substitutional Si on the site of a threefold Al with three N neighbours, near an interface of Si3N4 on polar Al0.25Ga0.75N, within Al0.25Ga0.75N at 0.7 Å from interface 1, formed by Si3N4 and the metal-polar (0001) surface of Al0.25Ga0.75N by hybrid DFT (HSE06) (remark: one site in one model; the defect moves or rebonds away from this site; a hybrid's energy for a metal is a doubtful reference; not checked against measurements) -> passivation reaction energy (negative if exothermic) exchanging atoms with Si and fcc Al (Fermi level at mid-gap of Al0.25Ga0.75N) 1.17 eV